{"compound": "monoclinic ZrO₂", "space_group": "P2₁/c", "system": "nearest-neighbor Ta_Zr–Ca_Zr pair, charge 0, spin 1/2, about C1 symmetry, nucleus: Ca with 7 O at 2.25 to 2.41 Å, part of the defect, 2.28 Å from the atom with the most spin", "method": "HSE06", "remark": "this charge is never the stable one; the isotropic part lacks core polarization", "isotropic hyperfine coupling constant a_iso of ⁴³Ca [MHz]": 2.77, "anisotropic ⁴³Ca hyperfine constant b (A∥ = a + 2b) [MHz]": -0.20}